PBEsol+D3(BJ) predicts that Ge2N2O (Imm2) has a calculated smallest direct gap of 3.121 eV.
HSE gives Zn3Ta2Hf (P4/mmm) (remark: doubtful: the cell is unstable against strain in DFT) a single-crystal elastic constant C11 of 92.17 GPa, a single-crystal elastic constant C12 of 207.5 GPa, a single-crystal elastic constant C13 of 120.2 GPa, a single-crystal elastic constant C33 of 217.8 GPa and a single-crystal elastic constant C44 of 77.74 GPa.
HSE12s gives ordered Au3In0.5Al0.5 (P4/mmm) a volume per atom of 17.7 Å³/atom.
GGA-PBEsol gives Mo2Ta2CN3 (P3m1) (+1% [0001] uniaxial strain) a density of states N(E) averaged over approximately EF ± 0.2 eV of 0.319 states/eV per atom, an energy relative to the unstrained structure of 2.258 meV per atom and a σ (uniaxial, tension positive) of 7.148 GPa.
GW (G0W0 from r2SCAN) gives ordered In0.4Ga0.6P0.8As0.2 (Cm) (at 4 GPa) a calculated smallest direct gap of 2.086 eV.
GGA-PBEsol gives ordered Ta0.5Nb0.5As (Imm2) ((001) biaxial strain, ε = -2.4%) (remark: without LO-TO splitting) an ω_max(Γ) of 291 1/cm.
HLE17 gives Pd3Si4 (R-3m) (+2.4% biaxial (0001) strain at constant perpendicular cell length) a density of states N(E) averaged over approximately EF ± 0.2 eV of 0.389 states/eV per atom.
GGA-PBEsol gives PdNiRb2Cs2Se4 (Pmm2) an electron effective mass m* of 0.92 mₑ.
rev-vdW-DF2 predicts that LiH3N3C3Se3Cl (R3m) (at 2 GPa) has a volume per atom of 16.4 Å³/atom.
WC gives Cu2YMg (Fm-3m) a density of states N(E) averaged over approximately EF ± 0.2 eV of 0.794 states/eV per atom and a mean Fermi velocity ⟨vF⟩ of 4.484 10⁵ m/s.
GGA-PBEsol predicts that AlAgSiO4 (I-4) has a lowest optical-branch frequency at the BZ center (negative for an imaginary mode) of 76.11 1/cm, a mean clamped-ion dielectric constant of 3.077, a directionally averaged long-wavelength refractive index of 1.754 and a birefringence (ne − no) of -0.004.
AM05 gives V2ScB6 (P6/mmm) (P6/mmm ordered phase, 50% dissimilar pairs) a density of states N(E) averaged over approximately EF ± 0.4 eV of 0.300 states/eV per atom.